Simulation summary

Compound & Symmetry & Functional & Density [g/cm³] & Mean distance to the nearest neighbour [Å] & Lattice constant a [Å] & Lattice constant b [Å] & Lattice constant c [Å] & Mean distance from the Ca site to its 12 nearest neighbours [Å] \\
\hline
orthorhombic CaVS$_{3}$ & No. 36 & PBEsol & 3.340 & 2.395 & 6.408 & 10.79 & 5.383 & 3.191 \\